PBE+D3(BJ) predicts that InAl3N4 (P3m1) (at 15 GPa) has a mean electron effective mass of 0.37 m_e. DFT (PBE) predicts that InGaAlP3 (Cm) (-0.75% biaxial strain in the (100) plane) (remark: doubtful) has a mean electron effective mass of 0.37 m_e. GFN1-xTB (tight binding) predicts that 10H-SiC (P3m1) (+2% uniaxial strain along [0001]) has a mean electron effective mass of 0.60 m_e. Experiment gives unstrained SiC (α, P63mc) an electron mass of 0.6 m_e (averaged effective mass). DFT (PBE) gives KH3F4 (R-3c) (+3% uniaxial strain along [1-100]) a mean electron effective mass of 0.61 m_e. DFT-LDA predicts that ThGeO4 (I41/a) (+1.5% biaxial strain in the (001) plane) has a mean electron effective mass of 0.55 m_e. RPBE gives Y2O3 (R-3c) a mean electron effective mass of 0.52 m_e. DFT (PBE) gives a sheet of ZnCdP2S6 (+1% biaxial strain in its plane) a mean electron effective mass of 0.25 m_e. DFT (PBE) predicts that YSc2InN4 (I-4m2) has a mean electron effective mass of 0.30 m_e.